Computed values

crystal & symmetry & case & theory & remark & surface energy [J/m2] \\
\hline
Ag2MgSiS4 & #121 & (101) face & DFT-r2SCAN & - & 0.48 \\
DyPt3Si2 (dysprosium platinum silicide) & #74 & (110) face & DFT-r2SCAN & - & 1.15 \\
Sb(N3)3 & #148 & (10-11) face & r2SCAN+rVV10 & - & 0.18 \\
CaMgPt2P2 & P-3m1 & (010) surface & DFT-r2SCAN & perhaps lowered by a distortion & 0.91 \\